Computed values

Cr3Pt5 (P4/mmm), constrained to the V3Pt5 lattice by PET-OMat-S (machine-learned potential) → shear modulus (Hill average) 82.32 GPa, Young's modulus (Hill average) 211.8 GPa, elastic constant C11 328.1 GPa, elastic constant C12 36.17 GPa, elastic constant C13 125.8 GPa, elastic constant C33 254.9 GPa
purple plague (AuAl2) (Fm-3m), +3% shear strain between [001] and [110] by r2SCAN meta-GGA → reflectance at 589 nm 51.58 %, refractive index at 589 nm 0.751, extinction coefficient at 589 nm 1.771, refractive index at 193 nm 0.921, extinction coefficient at 193 nm 2.032